Calculated properties

zircon-type CrCaO₄ was studied in DFT-r2SCAN, where its energy of formation equals -2.5 eV/atom. Experimentally, CrCaO4 (I41/amd) has a formation enthalpy of -1379 kJ/mol (tetragonal).
Within DFT-r2SCAN, a (112) slab of Pt₁₂ZrY₃ (P4/mmm, No. 123) is found to have a surface energy of 2.0 J/m2.
Within r2SCAN+rVV10, BeGaAsTe (R3m) is found to have an energy of formation of -0.4 eV/atom.
Within r2SCAN+U, a (21̄0) slab of Ti₅Ca₂O₉ (P1, No. 1) (on: cation) (remark: with the H2O split) is found to have an adsorption energy of H2O on a metal or metalloid ion of -1.66 eV.